Computed values

* SiSn (P6<sub>3</sub>mc, no. 186), (0001) biaxial strain, ε = -2%: PET-OMAD-S (machine-learned potential) cell volume per atom 26.2 A^3/atom
* NiCo (Pm-3m): AM05 cell volume per atom 10.5 A^3/atom
* monteponite (CdO), (110) biaxial strain, ε = -1.5%: HSE06 hybrid DFT lowest Γ-point phonon frequency excluding acoustic modes (imaginary reported as negative) 240.8 1/cm
* LaTlSeTe (R3m, no. 160): r2SCAN meta-GGA cell volume per atom 35.3 A^3/atom